[AM05] Mg3O8Zn5 (space group Pm, No. 6): computed energy gap = 1.43 eV
[PBEsol] Fe3Ni6Pd (010) (space group P2_1/m, No. 11), 8.1 Å thick layer: surface energy = 2.18 J m⁻²
[vdW-DF-cx] NbS8Sn3, 2D slab: average DOS within approximately ±0.4 eV of the Fermi level = 0.215 states/eV per atom
[r2SCAN] Au2Cu3Pd3 (space group Cmmm, No. 65): E_form = -0.12 eV per atom
[r2SCAN] BiBrO2Sn (space group Fmm2, No. 42): E_form = -1.33 eV per atom
[HSE06] Ba2H3I (11-20) (space group P-3m1, No. 164), 6.7 Å thick layer: z_max − z_min of the slab's atomic positions = 4.825 angstrom, minimum atomic pair distance r_min = 2.426 angstrom
[DD-PBE0] Al5P2Sb3 (space group R3m, No. 160): computed largest gap near EF = 0.997 eV, computed gap between the highest occupied and lowest unoccupied levels = 0.997 eV
[PBEsol] Co2FeMnNi4 (space group P4/mmm, No. 123), Co-site Al (next to 4 Mn and 8 Ni), 1 out of 8: average DOS within approximately ±0.4 eV of the Fermi level = 1.012 states/eV per atom, spin polarisation in the vicinity of the Fermi level = -7.10 %, total spin moment per cell = 41.58 μ_B, largest local spin magnetic moment μ_spin = 2.897 μ_B
[PET-OMat-S (machine-learned potential)] Hf3N8Ti5 (space group R-3m, No. 166): K0 = 262 GPa
[HSE06] Ag2In3 (space group C2/m, No. 12) (remark: doubtful: it includes the strain energy of another functional's geometry): E_form = -0.01 eV per atom
[HSE06] MgNZr2 (space group R3m, No. 160), neutral Mg monovacancy, 28-site supercell: average DOS within approximately ±0.4 eV of the Fermi level = 0.511 states/eV per atom
[vdW-DF3-opt2] InP (001) (space group P4_2/mnm, No. 136), 10.4 Å thick layer (remark: doubtful: it includes the strain energy of another functional's geometry): surface energy = 0.72 J m⁻² [experiment: InP (F-43m): surface energy = 0.86 J/m² (single crystal, (110) face, indentation bend fracture)]
[SevenNet-l3i5 (machine-learned potential)] MgHfNi4 (space group F-43m), neutral H interstitial, 24-atom cell, from the pure elements: defect formation enthalpy ΔHf = 0.20 eV
[SevenNet-l3i5 (machine-learned potential)] F6KRh (space group R-3m, No. 166): shear modulus (VRH average) = 3.27 GPa, E_Hill = 9.18 GPa, elastic stiffness c11 = 24.26 GPa, elastic stiffness c12 = 15.05 GPa, elastic stiffness c13 = 7.98 GPa, elastic stiffness c33 = 30.49 GPa
[r2SCAN] SSc2Si (space group Cmcm, No. 63), neutral Sc monovacancy (7-fold site), 32-site supercell: avg. 1NN radial relaxation around the defect (+ outward, − inward) = -0.054 angstrom, largest displacement magnitude among host-lattice atoms = 0.075 angstrom
[r2SCAN] Sc7Y3 (010) (space group C2/m, No. 12), 9.4 Å thick layer: average distance from each atom to its closest neighbor = 3.167 angstrom, z_max − z_min of the slab's atomic positions = 7.127 angstrom, minimum atomic pair distance r_min = 3.079 angstrom